Calculated properties

Within ωB97M-V//ωB97X-D3(BJ), the gas-phase dissociation SbH(NHMe)2⁺ → Sb(NHMe)2 + H⁺ (remark: not checked against measurements) is found to have a dissociation energy at 0 K of 8.47 eV.
Within a mean-field microkinetic model on optB88-vdW//rev-vdW-DF2 (worse than guessing on published processes), the MoCl4/Al(CH3)3 thermal ALD process for Mo on Mo(321) (doses: 10 Pa for 2 s then 100 Pa for 10 s, with 5 s purges) (remark: this model missed its lab check; every site acts as a step edge in the model; saturation is unsure, as dense layers rebuild the surface; no growth of Mo, with solid C favoured; that may be false, as this functional puts deposition too far uphill) is found to have a net Mo growth per cycle (100 °C) of 0.00 atoms/nm², a net Mo growth per cycle (200 °C) of 0.00 atoms/nm² and a net Mo growth per cycle (300 °C) of 0.00 atoms/nm².
*SiH3SiH2SiH2 → *SiH2SiH2 + *SiH3 on the Si-terminated (111) facet of CoSi2 was studied in r2SCAN+rVV10//rev-vdW-DF2 (remark: not checked against measurements; a pose with a barely broken bond is lower; a bond is so stretched that an adsorbate may be little more than its pieces), where its reaction energy (each species adsorbed separately) equals -1.75 eV.
A Zn atom (neighbours O at 1.87, 1.87, 2.07 and 2.08 Å; H at 1.85 Å; nearest metal Zn at 2.81 Å; 1.85 Å from the defect) at interstitial H (charge 0; as H on metal; nearest metals Zn at 1.7 Å, Zn at 1.9 Å, In at 2.7 Å, Ga at 2.9 Å and Ga at 3.1 Å) in non-crystalline InGaZnO4 formed by cooling at 270 kelvin per picosecond was studied in LAK on r2SCAN geometries (remark: a learned potential made the glass; the structure isn't a minimum in HSE06; this form is never the stable one in HSE06), where its net s spin on the atom (in its PAW sphere) equals -0.012 electrons, its net p spin on the atom (in its PAW sphere) equals -0.009 electrons and its net d spin on the atom (in its PAW sphere) equals 0.106 electrons.
An Al substitutional on Si (Al_Si) in low quartz (silicon(IV) oxide) (charge 0, spin 1/2, about C1 symmetry, nucleus: Si with 4 O at 1.60 to 1.62 Å, 3.99 Å from the atom with the most spin) was studied in r2SCAN on HSE06 geometries (remark: HSE06, which gave the structure, may spread the hole too far; the isotropic part lacks core polarization), where its isotropic ²⁹Si hyperfine coupling a equals 10.2 MHz and its axial ²⁹Si hyperfine coupling b (A∥ = a + 2b) equals -0.60 MHz.
Within DFT-PBEsol, SrCo2Al9 [P6/mmm] (r2SCAN-optimized geometry) is found to have a product ρλ of resistivity and mean free path (constant mean free path, along a) of 41.8 ×10⁻¹⁶ Ω m², a product ρλ of resistivity and mean free path (constant mean free path, along c) of 23.2 ×10⁻¹⁶ Ω m² and a product ρλ of resistivity and mean free path (constant mean free path, from the conductivity's mean over directions) of 33.0 ×10⁻¹⁶ Ω m².
Within r2SCAN + transition-state theory, O-vacancy defect in an a-Ga-Zn-O film composition of Ga:Zn = 5:1 (atomic) (174-atom supercell, sample 6) (remark: a learned potential made the glass; not checked against measurements) is found to have a log10 of the defect's diffusivity in cm²/s (charge +2, at 100 °C) of -25.2, a log10 of the defect's diffusivity in cm²/s (charge +2, at 200 °C) of -19.8, a log10 of the defect's diffusivity in cm²/s (charge +2, at 300 °C) of -16.3 and a log10 of the defect's diffusivity in cm²/s (charge +2, at 400 °C) of -13.9.
a proton bound to O at the 180° domain wall on (11-20) in R3c LiNbO3 (wall of Y type, charge +1, defect at (0.875, 0.25, 0.625) in the non-polar parent phase's rhombohedral cell, coverage of one defect per 82 Å² of wall) was studied in HSE06 on r2SCAN+rVV10 geometries (remark: not checked against measurements), where its barrier for the same area of wall without the defect equals 0.219 eV.